First-principles data

Calculations on wurtzite-structure ZnO with 33.3% of its cation sites occupied by Mg ((0001) film at 0% biaxial strain, one quasi-random Zn32Mg16O48 cell, uniform polarization reversal through the layered hexagonal structure) with LDA (remark: the same calculation in r2SCAN+rVV10 missed its lab check; real films switch at far lower fields) yield a forward intrinsic coercive field (maximum-slope estimate from the switching path) of 24.8 MV/cm and a backward-switching intrinsic Ec, from the steepest gradient of the energy–polarization path of 24.8 MV/cm.
Calculations on HfO2, polar orthorhombic phase (Pca21) ((001) film at +3% biaxial strain, uniform polarization reversal with the polar and spacer layers swapping roles) with PBEsol (remark: the same calculation in r2SCAN+rVV10 missed its lab check; real films switch at far lower fields) yield a forward intrinsic coercive field (maximum-slope estimate from the switching path) of 9.1 MV/cm and a backward-switching intrinsic Ec, from the steepest gradient of the energy–polarization path of 9.0 MV/cm.
Calculations on Ge-doped polar orthorhombic Hf0.5Zr0.5O2 (Pca2₁) with Ge on 6.25% of cation sites ((001) film at 0% biaxial strain, one quasi-random Hf15Zr15Ge2O64 cell, uniform polarization reversal with the polar and spacer layers swapping roles) with PBEsol (remark: the same calculation in r2SCAN+rVV10 missed its lab check; real films switch at far lower fields) yield a forward intrinsic coercive field (maximum-slope estimate from the switching path) of 8.9 MV/cm and a backward-switching intrinsic Ec, from the steepest gradient of the energy–polarization path of 8.0 MV/cm.
Calculations on polar o-ZrO2 with 3.12% of the cations replaced by Ba and 1.56% of the O sites left vacant as compensation ((111) film at +2% biaxial strain, one quasi-random Zr31BaO63 cell, uniform polarization reversal with oxygen crossing the cation planes, through Pbcm) with r2SCAN+rVV10 (remark: this method missed its lab check; real films switch at far lower fields) yield a forward intrinsic coercive field (maximum-slope estimate from the switching path) of 14.9 MV/cm and a backward-switching intrinsic Ec, from the steepest gradient of the energy–polarization path of 13.8 MV/cm.
With PBEsol, we obtain for wurtzite AlN co-doped with Ca (4.17% of cation sites) and Si (4.17% of cation sites) (stress-free, one quasi-random Al44Ca2Si2N48 cell, uniform polarization reversal through the layered hexagonal structure) (remark: the same calculation in r2SCAN+rVV10 missed its lab check; real films switch at far lower fields) a forward intrinsic coercive field (maximum-slope estimate from the switching path) of 28.7 MV/cm and a backward-switching intrinsic Ec, from the steepest gradient of the energy–polarization path of 29.0 MV/cm.
With r2SCAN+rVV10, we obtain for Ce-doped polar orthorhombic Hf0.5Zr0.5O2 (Pca2₁) with Ce on 6.25% of cation sites ((111) film at +1% biaxial strain, one quasi-random Hf15Zr15Ce2O64 cell, uniform polarization reversal with the polar and spacer layers swapping roles) (remark: this method missed its lab check; another path to the same state is lower; real films switch at far lower fields) a forward intrinsic coercive field (maximum-slope estimate from the switching path) of 13.7 MV/cm and a backward-switching intrinsic Ec, from the steepest gradient of the energy–polarization path of 13.6 MV/cm.
With LDA, we obtain for polar o-Hf0.5Zr0.5O2 with 12.5% of the cations replaced by In and 3.12% of the O sites left vacant as compensation (stress-free, one quasi-random Hf14Zr14In4O62 cell, uniform polarization reversal with oxygen crossing the cation planes, through Pbcm) (remark: the same calculation in r2SCAN+rVV10 missed its lab check; real films switch at far lower fields) a forward intrinsic coercive field (maximum-slope estimate from the switching path) of 18.8 MV/cm and a backward-switching intrinsic Ec, from the steepest gradient of the energy–polarization path of 20.0 MV/cm.
With LDA, we obtain for wurtzite AlN co-doped with Mg (8.33% of cation sites) and Ti (8.33% of cation sites) ((0001) film at -3% biaxial strain, one quasi-random Al40Mg4Ti4N48 cell, uniform polarization reversal through the layered hexagonal structure) (remark: the same calculation in r2SCAN+rVV10 missed its lab check; real films switch at far lower fields) a forward intrinsic coercive field (maximum-slope estimate from the switching path) of 42.9 MV/cm and a backward-switching intrinsic Ec, from the steepest gradient of the energy–polarization path of 41.8 MV/cm.
Calculations on polar orthorhombic (Pca21) HfO2 with Se on 6.25% of the anion sites (stress-free, Hf32O60Se4 cell, uniform polarization reversal with oxygen crossing the cation planes, through Pbcm) with PBEsol (remark: the same calculation in r2SCAN+rVV10 missed its lab check; real films switch at far lower fields) yield a forward intrinsic coercive field (maximum-slope estimate from the switching path) of 10.1 MV/cm and a backward-switching intrinsic Ec, from the steepest gradient of the energy–polarization path of 10.3 MV/cm.
Calculations on wurtzite GaN with Sc on 33.3% of the cation sites ((0001) film at -3% biaxial strain, one quasi-random Ga32Sc16N48 cell, uniform polarization reversal through the layered hexagonal structure) with LDA (remark: the same calculation in r2SCAN+rVV10 missed its lab check; real films switch at far lower fields) yield a forward intrinsic coercive field (maximum-slope estimate from the switching path) of 40.0 MV/cm and a backward-switching intrinsic Ec, from the steepest gradient of the energy–polarization path of 43.0 MV/cm.
With LDA, we obtain for polar o-ZrO2 with 6.25% of the cations replaced by Sc and 1.56% of the O sites left vacant as compensation ((001) film at -1% biaxial strain, one quasi-random Zr30Sc2O63 cell, uniform polarization reversal with oxygen crossing the cation planes, through Pbcm) (remark: the same calculation in r2SCAN+rVV10 missed its lab check; real films switch at far lower fields) a forward intrinsic coercive field (maximum-slope estimate from the switching path) of 17.0 MV/cm and a backward-switching intrinsic Ec, from the steepest gradient of the energy–polarization path of 16.8 MV/cm.
Calculations on polar orthorhombic Hf0.5Zr0.5O2 whose cation sites are 6.25% Al and 3.12% Ge, with 1.56% of the O sites vacant to compensate (stress-free, one quasi-random Zr15Hf14Al2GeO63 cell, uniform polarization reversal with the polar and spacer layers swapping roles) with r2SCAN (remark: the same calculation in r2SCAN+rVV10 missed its lab check; real films switch at far lower fields) yield a forward intrinsic coercive field (maximum-slope estimate from the switching path) of 6.8 MV/cm and a backward-switching intrinsic Ec, from the steepest gradient of the energy–polarization path of 4.9 MV/cm.